Computed values

Calculations on substitutional C on an Si site at the coincidence interface between tetragonal MoSi2(110) and TiN(001) (optimal segregation site, A = 1.06 nm² per solute, coincidence lattice of 6:12 surface meshes, azimuthal rotation 1.7°, TiN strained by 2.7% and -3.8%) with r2SCAN (remark: an idealized interface, with no sites tried inside the TiN) yield a shortest C-Si distance from the solute of 1.85 Å, a shortest C-Ti distance from the solute of 2.07 Å, a shortest C-Mo distance from the solute of 2.16 Å, a Bader charge of the C solute of -1.86 e and a Voronoi volume of the C solute of 11.3 Å³.